First-principles data

* V-Mn-Co-Al compound V₂Mn₅Co₂Al₃ (I4mm, no. 107), (100) face: r2SCAN surface formation energy 2.06 J/m^2
* Ni-Cu-Al compound NiCuAl₄ (P4/mmm, no. 123), (001) face, no spin: r2SCAN surface formation energy 1.58 J/m^2
* NdBiBr (neodymium bismuth bromide) (P4/nmm, no. 129), (112) face: r2SCAN+rVV10 surface formation energy 0.47 J/m^2
* Cs₁₄Rb₄O₇ (cesium rubidium oxide) (P3̄, no. 147), (0001) face: r2SCAN surface formation energy 0.03 J/m^2
* HgAsP (P4₁2₁2, no. 92), (001) face: r2SCAN surface formation energy 0.25 J/m^2
* alpha-magnesium sesquicarbide, (001) face: r2SCAN surface formation energy 1.15 J/m^2
* NaCd4O4 (I4/m), (001) surface: PBEsol surface formation energy 0.42 J/m^2
* BiScSe₂ (bismuth scandium selenide) (R3̄m, no. 166), (011̄2) face: r2SCAN+rVV10 surface formation energy 0.37 J/m^2